Computed values

tetragonal Ta3Mo (P4/mmm) by PET-OMAD-S (machine-learned potential) => lowest q = 0 optical phonon frequency ν_opt (minus sign if imaginary) 108.0 cm-1
trigonal AlGa3N4 (P3m1), under uniaxial strain of -1.5% in the [11-20] direction by PET-OMAD-S (machine-learned potential) => lowest q = 0 optical phonon frequency ν_opt (minus sign if imaginary) 100.1 cm-1
rhombohedral CaCN2 (R-3m), +2.4% strain along the [11-20] axis, no transverse cell relaxation by GGA-PBE => lowest q = 0 optical phonon frequency ν_opt (minus sign if imaginary) 217.0 cm-1, ε_∞ (isotropic average) 3.308, n_∞ (orientational average) 1.819
rhombohedral Al2NP (R3m), ε_biax = -1.5% in the (0001) plane by GGA-PBE => lowest q = 0 optical phonon frequency ν_opt (minus sign if imaginary) 151.0 cm-1
B2 CoGa, ε_biax = -3% in the (001) plane by GGA-PBEsol (remark: doubtful: differences from other cells or methods may come from unequal k-meshes, smearings or other settings) => lowest q = 0 optical phonon frequency ν_opt (minus sign if imaginary) 242.0 cm-1
orthorhombic Sc7GaN8 (Cmmm) by PET-OMAD-S (machine-learned potential) => lowest q = 0 optical phonon frequency ν_opt (minus sign if imaginary) 94.62 cm-1
hexagonal NbCu (P6_3/mmc) by PET-OMat-S (machine-learned potential) => lowest q = 0 optical phonon frequency ν_opt (minus sign if imaginary) 134.0 cm-1
Zr5Bi3P (P63/mcm) by MACE-MPA-0 (machine-learned potential) => lowest q = 0 optical phonon frequency ν_opt (minus sign if imaginary) 65.26 cm-1
tetragonal BaMnSn2 (I4/mmm) by PET-OMat-S (machine-learned potential) => lowest q = 0 optical phonon frequency ν_opt (minus sign if imaginary) 19.15 cm-1
zinc-blende HgSe (F-43m), +1.2% biaxial strain in the (001) plane by r²SCAN => lowest q = 0 optical phonon frequency ν_opt (minus sign if imaginary) 110.5 cm-1
Ta4GeC3 (P-43m) by PET-OMAD-S (machine-learned potential) => lowest q = 0 optical phonon frequency ν_opt (minus sign if imaginary) 77.20 cm-1
trigonal ZrSe2 (P-3m1), under uniaxial strain of +2% in the [1-100] direction by GFN1-xTB (tight binding) (remark: doubtful: it relaxed to a cell whose proportions differ from the given one's by over 8%) => lowest q = 0 optical phonon frequency ν_opt (minus sign if imaginary) 119.5 cm-1